Formula; Case; Method; Remark; Binding energy of occupied level 7 counted down from the HOMO, degenerate levels counted once [eV]; Binding energy of occupied level 8 counted down from the HOMO, degenerate levels counted once [eV]; Binding energy of occupied level 9 counted down from the HOMO, degenerate levels counted once [eV]; Binding energy of occupied level 10 counted down from the HOMO, degenerate levels counted once [eV]
gaseous ZrMeF3; name: trifluoro(methyl)zirconium; G0W0@ωB97X-D3(BJ)//ωB97X-D3(BJ); not checked against measurements; 35.0; 35.9; 39.0; 40.2
gaseous SiMe3(NCO); name: (isocyanato)trimethylsilane; G0W0@ωB97X-D3(BJ)//ωB97X-D3(BJ); -; 15.2; 15.7; 17.0; 19.3